DFT results

Compound & Case & Functional & Remark & ⁶⁷Zn C_Q [MHz] & EFG asymmetry parameter η \\
\hline
melt-quenched amorphous InGaZnO4 (quench rate 270 K/ps) & Zn atom (bonded to 4 O; 3.93 Å from the defect) (the lower in coupling of 2 such) at an O vacancy holding one H (charge +1; as H on metal; the missing O was bonded to 1 In, 1 Ga and 2 Zn; nearest metals Zn at 1.6 Å, In at 2.2 Å, Zn at 2.6 Å, Ga at 3.1 Å and In at 3.4 Å) & r2SCAN & such values missed their lab check; a learned potential made the glass; includes a lasting rearrangement of the glass & 15.7 & 0.59 \\